formula & system & method & remark & E$_B$(In 3d) − ⟨E$_B$(In 3d, defect-free film)⟩ [eV] \\
\hline
low-density a-InGaZnO$_4$ (ρ = 4.75 g/cm³) & In atom (neighbours O at 2.00, 2.04, 2.06 and 2.32 Å; nearest metal Zn at 2.96 Å; 2.68 Å from the defect) at an O vacancy (charge +2; the missing O was bonded to 2 In and 1 Zn; nearest metals In at 2.5 Å, Zn at 2.6 Å, In at 2.7 Å, Ga at 3.3 Å and Ga at 3.6 Å) & r2SCAN ΔSCF & not checked against measurements; a learned potential made the glass; the structure isn't a minimum in HSE06; includes a lasting rearrangement of the glass; without the cell's charged background, about 0.2 eV higher per unit of positive charge & 0.81 \\